DFT results

PBEsol gives Y2ScInN4 (P2/m) (remark: without LO-TO splitting) a highest-frequency Γ mode without LO–TO splitting of 573 cm⁻¹.
rigid-ion Morse (force field) gives Mg3MnO4 (C2/m) (+0.75% uniaxial strain along [001]) a volume of 9.9 Å³ per atom.